Simulation summary

α-cristobalite SiO2(101) with 4.9 single silanols per nm², band of the antisymmetric Mo-Cl stretch of Cl bonded to Mo (one mode per cell) at the reacting site after the step O-MoCl4* + AlEt3 → O-MoEtCl3* + AlEt2Cl (earlier: MoCl5 binds at O-H and loses Cl as HCl), 1.6 nm² cell by rev-vdW-DF2 (remark: the product may have lower forms) → average length of the stretching bonds 2.297 Å